Calculated properties

At the SevenNet-l3i5 (machine-learned potential) level, Co4PdSi5 (P4/m) shows a lowest optical phonon at the zone centre (negative if imaginary) of 14.35 cm⁻¹. At the MACE-MPA-0+D3(BJ) (machine-learned potential) level, Sn3ZrS3Se5 (Cm) shows a lowest optical phonon at the zone centre (negative if imaginary) of 22.68 cm⁻¹. According to PBEsol, MnRu2Co3 (C2/m) (remark: doubtful) has a lowest optical phonon at the zone centre (negative if imaginary) of 131.4 cm⁻¹. When ScPb2TaO6 (perovskite) is measured, the refractive index is 2.443 (single crystal, at 700 nm, prism critical angle). At the PBEsol level, ScPb2TaO6 (I4/m) shows a lowest optical phonon at the zone centre (negative if imaginary) of -75.76 cm⁻¹, a mean electronic relative permittivity of 6.822, a long-wavelength refractive index (mean over directions) of 2.612 and a birefringence (extraordinary less ordinary index) of 0.028. At the PET-MAD-S 1.6 (machine-learned potential) level, Ga4NP2Sb (Pm) shows a lowest optical phonon at the zone centre (negative if imaginary) of 58.37 cm⁻¹. At the rVV10 level, C2H6P10S2 (P-1) shows a lowest optical phonon at the zone centre (negative if imaginary) of -33.58 cm⁻¹. At the EAM (force field) level, CoPt3 (Pmmn) shows a lowest optical phonon at the zone centre (negative if imaginary) of 73.08 cm⁻¹. At the PET-OMAD-S (machine-learned potential) level, ZrPd3Te2Se6 (P1) shows a lowest optical phonon at the zone centre (negative if imaginary) of 27.00 cm⁻¹. According to r2SCAN+D3(BJ), C5H5BrClN (Pca21) (under 0.5 GPa) has a lowest optical phonon at the zone centre (negative if imaginary) of 14.82 cm⁻¹. At the PET-OMAD-S (machine-learned potential) level, Y4Al3N7 (R3m) shows a lowest optical phonon at the zone centre (negative if imaginary) of 66.48 cm⁻¹. According to PET-OMAD-S (machine-learned potential), Sr4Mg4SnGe3 (Pm) has a lowest optical phonon at the zone centre (negative if imaginary) of 72.10 cm⁻¹. At the r²SCAN level, Be2Mg3SSe4 (I-4m2) shows a lowest optical phonon at the zone centre (negative if imaginary) of 49.27 cm⁻¹. At the PET-OMat-S (machine-learned potential) level, Pt2NiCu5 (C2/m) shows a lowest optical phonon at the zone centre (negative if imaginary) of -64.89 cm⁻¹. According to GFN1-xTB (tight binding), ZrRu7 (Fm-3m) has a lowest optical phonon at the zone centre (negative if imaginary) of -128.4 cm⁻¹. At the SevenNet-l3i5 (machine-learned potential) level, HfWMn4 (F-43m) shows a lowest optical phonon at the zone centre (negative if imaginary) of 105.1 cm⁻¹. According to SevenNet-0 (machine-learned potential), HfTa4Fe (C2/m) (remark: doubtful: it relaxed to a cell whose proportions differ from the given one's by over 8%) has a lowest optical phonon at the zone centre (negative if imaginary) of 51.96 cm⁻¹. At the PBEsol level, GeWF6 (R-3) shows a lowest optical phonon at the zone centre (negative if imaginary) of 77.03 cm⁻¹. At the vdW-DF-cx level, InSnSb (F-43m) shows a lowest optical phonon at the zone centre (negative if imaginary) of 59.53 cm⁻¹. At the MACE-MPA-0 (machine-learned potential) level, LaNiAs2 (P4/nmm) shows a lowest optical phonon at the zone centre (negative if imaginary) of -137.2 cm⁻¹. At the SevenNet-l3i5 (machine-learned potential) level, WCoSi (F-43m) shows a lowest optical phonon at the zone centre (negative if imaginary) of 223.2 cm⁻¹. At the PET-OMat-S (machine-learned potential) level, mercury(II) molybdate (HgMoO4) (P2/c) shows a lowest optical phonon at the zone centre (negative if imaginary) of 55.48 cm⁻¹. At the PET-MAD-S 1.6 (machine-learned potential) level, AgAu4InSn2 (Pmm2) (remark: doubtful: it relaxed to a cell whose proportions differ from the given one's by over 8%) shows a lowest optical phonon at the zone centre (negative if imaginary) of -32.96 cm⁻¹. According to r²SCAN, YTaN2O (Ima2) has a lowest optical phonon at the zone centre (negative if imaginary) of 82.27 cm⁻¹. According to PET-MAD-S 1.6 (machine-learned potential), WRh3 (Pm-3m) has a lowest optical phonon at the zone centre (negative if imaginary) of 109.0 cm⁻¹.